DFT results

rev-vdW-DF2 run on amorphous SiO2 with a surface OH density of 4.1 nm⁻², band of the symmetric C-H stretch of CH3 bonded to Si (2 modes per cell) at the reacting site before the step O-H* + O-SiMe2(NMe2)* → (O)2SiMe2* + HNMe2 (earlier: SiMe2(NMe2)2 binds at O-H and loses NMe2 as HNMe2), cell area 1.5 nm² (remark: not checked against measurements; one small patch, and a learned potential made the glass) finished: I_IR per cell (E ⊥ surface) = 0.4 km/mol
r2SCAN+rVV10 run on otherwise H-passivated (111) surface of Si, band of the bend of SiH bonded to three Si (4 modes per cell) at the reacting site before the step SiH2Cl2(g) → SiHCl2* + H* (at two neighbouring top atoms (bare Si and bare Si)), cell area 1.2 nm² (remark: not checked against measurements; this method's intensities are noisy on Si and Ge, and weak ones by twofold or more) finished: I_IR per cell (E ⊥ surface) = 0.3 km/mol
rev-vdW-DF2 run on β-Si3N4(0001) with OH and NH coverages of 6.0 and 6.0 nm⁻², band of the Si-O stretch of OH bonded to Si (mixed with the antisymmetric Si-N stretch of NH bonded to two Si; motion of the slab's own bonds; 15 modes per cell), cell area 1.5 nm² (remark: not checked against measurements) finished: I_IR per cell (E ⊥ surface) = 270 km/mol
r2SCAN+rVV10 run on hydroxyl-terminated α-Al2O3(0001) (15.3 μ-OH/nm²), band of the bend of OH bonded to two Al (the 3rd highest in wavenumber of 3 such; one mode per cell) at the reacting site before the step O-H* + MoOCl4 → O-MoOCl3* + HCl, cell area 1.4 nm² (remark: not checked against measurements; less sure, as it couples to atoms that were held) finished: I_IR per cell (E ⊥ surface) = 1.0 km/mol